First-principles data

[HSE06] O vacancy close to the o-Hf0.5Zr0.5O2(100)/a-SiO2 heterointerface, 3.3 Å into the amorphous SiO2 from interface 2, at a site bonded to 2 Si (remark: one site in one model; a metastable level; this method missed its lab check; includes rebonding): vertical level above valence band of orthorhombic Hf0.5Zr0.5O2 (charge +1 to 0) = 3.13 eV, E_rel (q: +1 → 0, after the vertical transition) = 2.33 eV, mass-weighted structural difference between the equilibrium geometries in charge states +1 and 0 = 3.5 amu^½ Å